We ran r²SCAN with HSE06 band edges + a polaron self-interaction correction on Au$_\text{Sc}$ in bixbyite Sc$_2$O$_3$ (24d site, 6-fold O coordination, mean distance 2.12 Å) (remark: spin-orbit coupling matters here, and is left out; less sure for a partly filled d or f shell; a charge may not be stable; the host's gap may be too narrow) and found that its transition level above valence band (+1/0) is 1.54 eV and its transition level below conduction band (+1/0) is 4.15 eV. We ran r2SCAN on Ti on C's site in C (Fd-3m) (net spin 1 μB at charge +1 and 0 μB at charge 0) (remark: one charge would lose its carrier to a band; this method missed its lab check) and found that its transition level above valence band (+1/0) is -0.26 eV and its transition level below conduction band (+1/0) is 4.61 eV. We ran r²SCAN with HSE06 band edges on Ce$_\text{Mg}$ in normal spinel MgAl$_2$O$_4$ (remark: less sure for a partly filled d or f shell; the host's gap may be too narrow; not checked against measurements) and found that its transition level above valence band (+2/+1) is 2.95 eV, its transition level below conduction band (+2/+1) is 4.24 eV, its transition level above valence band (+1/0) is 6.64 eV and its transition level below conduction band (+1/0) is 0.54 eV. When the C$_\text{O}$–H$_\text{i}$ center in α-Al$_2$O$_3$ (R$\bar{3}$c, no. 167) (net magnetization 1 μB (q = 0), 0 μB (q = -1)) is calculated with HISS (remark: this method missed its lab check), the transition level above valence band (0/-1) is 4.30 eV and the transition level below conduction band (0/-1) is 5.14 eV. When La$_\text{Hf}$ in o-HfO$_2$ (Pca2$_1$, no. 29) (net magnetization 1 μB (q = 0), 0 μB (q = -1)) is calculated with r2SCAN (remark: the same atoms are lower as another defect; this method missed its lab check), the transition level above valence band (0/-1) is 0.16 eV and the transition level below conduction band (0/-1) is 4.78 eV. We ran HSE06 on C on Zr's site in ZrSiO4 (I41/amd) (remark: the host's gap may be too narrow) and found that its transition level above valence band (0/-1) is 4.01 eV, its transition level below conduction band (0/-1) is 2.45 eV, its transition level above valence band (-1/-2) is 4.72 eV, its transition level below conduction band (-1/-2) is 1.73 eV, its transition level above valence band (-2/-3) is 5.58 eV and its transition level below conduction band (-2/-3) is 0.88 eV. We ran HSE06 on an Er-for-Ge substitution in cristobalite-like germanium diselenide (I-42d) (remark: the host's gap may be too narrow; not checked against measurements; 4f levels left out) and found that its transition level above valence band (+1/-1) is 0.64 eV and its transition level below conduction band (+1/-1) is 1.81 eV. When Cu$_\text{In}$ in ordered In$_{0.25}$Al$_{0.75}$P (P$\bar{4}$3m, no. 215) (atomically ordered alloy) is calculated with HSE06 (remark: less sure for a partly filled d or f shell; the host's gap may be too narrow; this method missed its lab check), the transition level above valence band (0/-1) is 0.64 eV, the transition level below conduction band (0/-1) is 1.76 eV, the transition level above valence band (-1/-2) is 1.21 eV and the transition level below conduction band (-1/-2) is 1.19 eV. We ran G0W0 from r²SCAN + r²SCAN relaxation energies on Ar$_\text{i}$ in YAG (Y$_3$Al$_5$O$_{12}$) (remark: the carriers may be the host's own; a lower state may be missing; the guest may have taken a host atom's site; the host's gap may be too narrow; the carriers probably lie mostly on the host's atoms; a doubtful quasiparticle; not converged with the cell's size; not checked against measurements) and found that its transition level above valence band (+2/0) is 3.16 eV. When As on N's site next to a vacancy of N in wurtzite GaN (P63mc) (net spin 1 μB at charge 0 and 0 μB at charge -1) is calculated with r2SCAN (remark: this method missed its lab check), the transition level above valence band (0/-1) is 2.23 eV and the transition level below conduction band (0/-1) is 0.14 eV. We ran r2SCAN on the S$_\text{O}$–H$_\text{i}$ center in beta-Ga$_2$O$_3$ (O site with 3 Ga ligands, mean bond length 1.91 Å, net spin moment 0 μB when the charge is +3 and 1 μB when it is +2) (remark: one charge is never the lowest (negative U); the pair isn't bound at some charges; this method missed its lab check) and found that its transition level above valence band (+3/+2) is 0.69 eV and its transition level below conduction band (+3/+2) is 2.34 eV. We ran r2SCAN on the N$_\text{O}$–Sr$_\text{Hf}$ center in ordered Hf$_{0.5}$Zr$_{0.5}$O$_2$ (Pc, no. 7) (ordered alloy, ground-state structure in each charge state) (remark: not checked against measurements) and found that its transition level above valence band (+2/+1) is 0.82 eV, its pressure coefficient of the transition level's height above the valence band (+2/+1) is -18 meV/GPa and its pressure coefficient of the transition level's depth below the conduction band (+2/+1) is 31 meV/GPa. We ran HSE06 on B on C's site next to vanadium (V, which isn't a vacancy) on Si's site in 4H-SiC (P63mc) (in its lowest form at each charge) (remark: not checked against measurements) and found that its transition level above valence band (0/-1) is 2.07 eV, its pressure coefficient of the transition level's height above the valence band (0/-1) is 15 meV/GPa and its pressure coefficient of the transition level's depth below the conduction band (0/-1) is -12 meV/GPa. When Tc$_\text{Si}$ in β-Si$_3$N$_4$ (net magnetization 1 μB (q = 0), 0 μB (q = -1)) is calculated with DD-r²SCAN, the transition level above valence band (0/-1) is 3.67 eV and the transition level below conduction band (0/-1) is 3.28 eV. We ran dielectric-dependent range-separated hybrid r²SCAN on Sb adatom on freestanding monolayer 1T-ZrS$_2$ (remark: such values missed their lab check) and found that its transition level above valence band (0/-1) is 2.30 eV, its transition level below conduction band (0/-1) is 0.56 eV and its transition level relative to the vacuum level (0/-1) is -5.21 eV. When Ni on Mg's site in Mg3CdTe4 (P-43m) (an ordered alloy) is calculated with DD-RSH-CAM (remark: spin-orbit coupling matters here, and is left out; less sure for a partly filled d or f shell; this method missed its lab check), the transition level above valence band (0/-1) is 3.19 eV and the transition level below conduction band (0/-1) is 0.17 eV. When silver interstitial in amorphous Ta$_2$O$_5$ (average of the lowest-energy sites of the cells) is calculated with r²SCAN+rVV10 on r²SCAN geometries (remark: not checked against measurements; a learned potential made the glass), the transition level above valence band (+2/+1) is 0.58 eV. We ran HSE06 on r²SCAN geometries on an extra lead atom in CH$_2$-bridged organosilicate glass (SiCOH) with a CH$_2$ bridge fraction of 0.25 (average of the lowest-energy sites of the cells) (remark: not checked against measurements; the glass is a bond-switching model) and found that its transition level above valence band (+2/+1) is 2.09 eV and its transition level above valence band (+1/0) is 3.15 eV. We ran r2SCAN on an excess Ni atom dissolved in fluorosilicate glass (SiOF) at 7% F (average of the lowest-energy sites of the cells) (remark: not checked against measurements; the glass is a bond-switching model) and found that its transition level above valence band (+2/+1) is 1.50 eV, its transition level above valence band (+1/0) is 4.17 eV and its transition level above valence band (0/-1) is 4.61 eV. When In on Si's site next to In on Si's site in diamond cubic Si (Fd-3m) (in its lowest form at each charge) is calculated with DD-r²SCAN, the transition level above valence band (0/-1) is 0.74 eV, the pressure coefficient of the transition level's height above the valence band (0/-1) is -2 meV/GPa and the pressure coefficient of the transition level's depth below the conduction band (0/-1) is -15 meV/GPa. When the Mg$_\text{Al}$–H$_\text{i}$ center in AlN (net magnetization 1 μB (q = +1), 0 μB (q = 0)) is calculated with HSE06, the transition level above valence band (+1/0) is 0.11 eV and the transition level below conduction band (+1/0) is 5.48 eV. When Pd$_\text{La}$ in rhombohedral LaAlO$_3$ (R$\bar{3}$c, no. 167) is calculated with DD-RSH-CAM (remark: less sure for a partly filled d or f shell; r2SCAN misplaces the host's 4f levels; the host's gap may be too wide), the transition level above valence band (-2/-3) is 4.83 eV and the transition level below conduction band (-2/-3) is 1.58 eV. When interstitial P in stibnite Sb2S3 (Pnma) is calculated with DD-RSH-CAM (remark: a lower state may be missing; a charge may not be stable; this method missed its lab check), the transition level above valence band (-1/-3) is 1.61 eV and the transition level below conduction band (-1/-3) is 0.20 eV. When the C$_\text{O}$–Cu$_\text{i}$ center in quartz (SiO$_2$) (P3$_2$21, no. 154) (net magnetization 0 μB (q = +3), 1 μB (q = +2), metastable geometry for q = +2) is calculated with DD-r²SCAN (remark: the same atoms are lower as another defect; the pair isn't bound at some charges; an unsure charge correction), the transition level above valence band (+3/+2) is 2.72 eV and the transition level below conduction band (+3/+2) is 7.86 eV.